Task: estimate the HSE06 result for BaSrO2 in R-3m.
Answer: calculated electronic band gap 4.0 eV

Task: estimate the Boltzmann equation in the hybrid HSE06, with Be's mass set to 4.5 result for cubic VFeCoBe in F-43m (temperature: 300, mass of: Be, mass: 4.5).
Answer: average κL at 300 K (HSE06 BTE, one element's mass modified) 190.03 W/mK, maximum directional κ_lat at T = 300 K from the phonon BTE with HSE06 force constants and an artificial mass for one element 190.03 W/mK, HSE06 Boltzmann-transport lattice thermal conductivity κl along the poorest-conducting direction at 300 K after mass substitution on one element 190.03 W/mK, κL,max/κL,min at 300 K (HSE06 phonon BTE, mass of one element altered) 1.00, average isotopically pure lattice thermal conductivity at 300 K (BTE, HSE06, atomic mass of one element changed) 205.31 W/mK and mean relative phonon linewidth at 300 K (BTE, HSE06, one element's mass changed) 0.10 %

Q: What does r2SCAN+DMFT at 600 K with a fixed double counting give for FeZn in P4/mmm (double counting: fixed, bands: r2scan, kelvin: 600)?
A: The relative change in ρ at one-tenth of the assumed scattering rate is 14 %, the DMFT-calculated S²/ρ in the PM phase at 600 K is 0.1 μW/(cm K²) and the electronic thermal conductivity κe in the paramagnetic state at 600 K from DMFT is 12.7 W/mK.

Task: estimate the rev-vdW-DF2 result for monoclinic Ge3As2P in C2/m.
Answer: volumetric mass density 4.83 g/cm^3 and ΔE vs. competing phases 4 meV atom⁻¹

Q: What does HSE06 give for orthorhombic In7As3Te6 in F222?
A: The total magnetic moment per atom is 0.0 μB/atom.

Task: estimate the r2SCAN+rVV10 result for trigonal AgBi5Te2 in P-3m1.
Answer: bulk modulus B0 36 GPa

Task: estimate the strained cells' levels (r2SCAN, without spin-orbit coupling) result for cubic LiTiIrSi in F-43m (temperature: 900, bands: hse06, carriers: holes, doping: 19).
Answer: hole deformation potential 1.6 eV

Task: estimate the MPB, on r2SCAN with the gap of HSE06 result for cubic Ca3Be3Te2O12 in Ia-3d.
Answer: short-wavelength limit of anomalous group-velocity dispersion in a waveguide 576 nm